At the HSE06 level, Nb5MoC3N3 (P3m1) shows an E_form of -0.82 eV atom⁻¹.